Computed values

crystal, system, method, remark, result
conversion of adsorbed CH3CH2OH and adsorbed chlorine into adsorbed CH3CH2O and adsorbed HCl on Mo(110), -, harmonic transition-state theory on optB88-vdW//rev-vdW-DF2, the same calculation in rev-vdW-DF2 missed its lab check on barriers, "lg(k_f/s⁻¹) at 200 °C, site-normalised, unit coverages 1.2; lg(k_f/s⁻¹) at 300 °C, site-normalised, unit coverages 3.3; lg(k_f/s⁻¹) at 400 °C, site-normalised, unit coverages 4.8; log10 k_b (s⁻¹ per site, unit coverages) at 300 °C 8.5"
dissociation of adsorbed POF3 into adsorbed PF3 and O on Rh(211), -, harmonic transition-state theory on optB88-vdW//rev-vdW-DF2, the same calculation in rev-vdW-DF2 missed its lab check on barriers, "decadic logarithm of the forward rate coefficient in s⁻¹ at 200 °C 12.3; decadic logarithm of the forward rate coefficient in s⁻¹ at 300 °C 12.4; decadic logarithm of the forward rate coefficient in s⁻¹ at 400 °C 12.5; log10 k_b (s⁻¹ per site, unit coverages) at 300 °C 6.7; log10 of the reactive sticking probability at 300 °C 0.0"
ring-opening reaction of cyclo[C(CC)CCCCHCH]* to adsorbed CCHCHC(CC)CC over Ru(10-11), -, harmonic transition-state theory on r²SCAN+rVV10//rev-vdW-DF2, the same calculation in rev-vdW-DF2 missed its lab check on barriers, "decadic logarithm of the forward rate coefficient in s⁻¹ at 200 °C 5.3; decadic logarithm of the forward rate coefficient in s⁻¹ at 300 °C 6.7; decadic logarithm of the forward rate coefficient in s⁻¹ at 400 °C 7.7; 300 °C reverse rate constant, log10(k/s⁻¹) -1.8"
reaction Cu(hfac)2* → Cu(CF3C(O)CC(CF3)O)(hfac)* + H* on Al-terminated θ-CuAl2(001) precovered with 1.1 hfac per nm², "1.83 nm² cell, hfac: hexafluoroacetylacetonate", harmonic transition-state theory on optB88-vdW//rev-vdW-DF2, "the same calculation in rev-vdW-DF2 missed its lab check on clean surfaces' barriers; the surface itself rearranges; the layer rearranges into a higher form than its reference, and a lower one may exist; may be too fast, as any rise to the separated fragments isn't counted", "decadic logarithm of the forward rate coefficient in s⁻¹ at 200 °C -11.7; decadic logarithm of the forward rate coefficient in s⁻¹ at 300 °C -7.2; decadic logarithm of the forward rate coefficient in s⁻¹ at 400 °C -4.1; log10 of the reactive sticking coefficient at 300 °C, neglecting site blocking by the layer 0.0"